Simulation summary

Compound	Space group	System	Functional	Remark	Result
monoclinic SnCl<sub>2</sub> (tin(II) chloride)	C2/m	neutral V<sub>Cl</sub> defect (site 1 of 3), 27-atom host supercell	DFT (LDA)	doubtful: the moment doesn't fit the electron count, so bands are partly filled on this k-mesh	total spin magnetic moment of the cell 0.889 μ_B; largest atomic spin magnetic moment 0.347 μ_B
HfZrTiS6	-	Cl substituting for S (next to 2 Hf and 1 Zr) in a sheet, 3.33% Cl	r²SCAN+rVV10	-	total spin magnetic moment of the cell 1 μ_B; largest atomic spin magnetic moment 0.338 μ_B
Li3VF6	C2/c	neutral Li vacancy (site 5 of 5), 60-atom cell	DFT-PBEsol	-	total spin magnetic moment of the cell 11 μ_B; largest atomic spin magnetic moment 1.526 μ_B
3R-cuprous aluminate	-	W<sub>Al</sub> defect, 1/13 substitution	r²SCAN+D3(BJ)-ATM	-	total spin magnetic moment of the cell 3 μ_B; largest atomic spin magnetic moment 1.604 μ_B
chalcopyrite copper gallium selenide	-	Mo<sub>Ga</sub> defect, doped with 12.5% molybdenum	DFT-PBEsol	-	total spin magnetic moment of the cell 1.074 μ_B; largest atomic spin magnetic moment 0.749 μ_B
InNaGe<sub>2</sub>O<sub>6</sub> pyroxene	-	P<sub>O</sub> defect (2-fold site), 1/24 substitution	DFT (LDA)	-	total spin magnetic moment of the cell 1 μ_B; largest atomic spin magnetic moment 0.815 μ_B
Al8PAs5Sb2	Cm	neutral Al vacancy (site 1 of 8), 32-atom cell	DFT (LDA)	doubtful	total spin magnetic moment of the cell 0.235 μ_B; largest atomic spin magnetic moment 0.023 μ_B
rhombohedral Sn<sub>3</sub>Ge<sub>2</sub>SiN<sub>8</sub>	R3m	neutral V<sub>N</sub> defect (site 3 of 4), 56-atom host supercell	hybrid DFT (HSE06)	doubtful	total spin magnetic moment of the cell 1 μ_B
trigonal VLiRb<sub>2</sub>Br<sub>6</sub>	P-3m1	neutral v<sub>Br</sub> defect, 30-atom host supercell	hybrid DFT (HSE06)	-	total spin magnetic moment of the cell 7 μ_B; largest atomic spin magnetic moment 2.579 μ_B
SnGe2Si5	P-42m	Bi substituting for Sn, 1 in 4	hybrid DFT (HSE06)	doubtful	total spin magnetic moment of the cell 0.000 μ_B; largest atomic spin magnetic moment 0.000 μ_B
tetragonal ScRbO<sub>2</sub>	I-42d	Ti<sub>Sc</sub> defect, 1/8 substitution	DFT-PBEsol	doubtful	total spin magnetic moment of the cell 0.185 μ_B; largest atomic spin magnetic moment 0.136 μ_B
rocksalt quicklime	-	Bi<sub>Ca</sub> defect, 1/16 substitution	DFT-PBEsol	doubtful: the moment doesn't fit the electron count, so bands are partly filled on this k-mesh	total spin magnetic moment of the cell 0.778 μ_B; largest atomic spin magnetic moment 0.139 μ_B
M'-YTaO4	P2/c	Sn substituting for Y, 1 in 4	DD-RSH-CAM	doubtful: the k-mesh, or the interpolation on it, may be too coarse	total spin magnetic moment of the cell 0.250 μ_B; largest atomic spin magnetic moment 0.123 μ_B
trigonal AcLiSbH	P3m1	neutral V<sub>Ac</sub> defect, 32-atom host supercell	DFT (r2SCAN)	doubtful	total spin magnetic moment of the cell 0.101 μ_B; largest atomic spin magnetic moment 0.035 μ_B
tetragonal GaAuSe<sub>2</sub>	P4<sub>2</sub>/m	P<sub>Se</sub> defect, 1/16 substitution	PBEsol+SOC	-	total spin magnetic moment of the cell 0.990 μ_B; largest atomic spin magnetic moment 0.265 μ_B; maximum absolute m<sub>orb</sub> over all atomic sites 0.052 μ_B
monoclinic Al<sub>2</sub>B<sub>5</sub>N<sub>7</sub>	C2	Pb<sub>Al</sub> defect, 1/6 substitution	WC	-	total spin magnetic moment of the cell 0.970 μ_B; largest atomic spin magnetic moment 0.198 μ_B
tetragonal ScSbO<sub>4</sub>	I4<sub>1</sub>md	neutral Sc<sub>Sb</sub> defect, 24-atom host supercell	mBJ	-	total spin magnetic moment of the cell 2 μ_B; largest atomic spin magnetic moment 0.763 μ_B
monoclinic SnFeLaSrO<sub>6</sub>	Pc	neutral V<sub>Fe</sub> defect, 40-atom host supercell	DFT-PBEsol	not the ground state; doubtful: two programs disagree under PBEsol	total spin magnetic moment of the cell 12 μ_B
trigonal Pt<sub>3</sub>VTe<sub>8</sub>	P-3m1	Hf<sub>Pt</sub> defect (site 2 of 2), 1/9 substitution	HSE06+D3(BJ)	-	total spin magnetic moment of the cell 5.25 μ_B; largest atomic spin magnetic moment 2.078 μ_B
CaAg2IrF8	P2/m	neutral H interstitial, 36-atom cell	HSE12s	-	total spin magnetic moment of the cell 4 μ_B; largest atomic spin magnetic moment 0.652 μ_B
RaCd2P2	I4/mmm	neutral P vacancy, 25-atom cell	DFT (r2SCAN)	doubtful: the moment doesn't fit the electron count, so bands are partly filled on this k-mesh	total spin magnetic moment of the cell 0.852 μ_B; largest atomic spin magnetic moment 0.031 μ_B
orthorhombic Si<sub>2</sub>N<sub>2</sub>O (disilicon dinitride oxide)	Cmc2<sub>1</sub>	W<sub>Si</sub> defect, 1/24 substitution	DFT (r2SCAN)	-	total spin magnetic moment of the cell 2 μ_B
tetragonal InAsS<sub>4</sub>	I-4	Cd<sub>In</sub> defect, 1/5 substitution	vdW-DF-C09	doubtful: the moment doesn't fit the electron count, so bands are partly filled on this k-mesh	total spin magnetic moment of the cell 0.620 μ_B; largest atomic spin magnetic moment 0.078 μ_B
Cs3RbK2Sb2	P3m1	Ba substituting for K (site 1 of 2), 1 in 8	hybrid DFT (HSE06)	doubtful	total spin magnetic moment of the cell 1 μ_B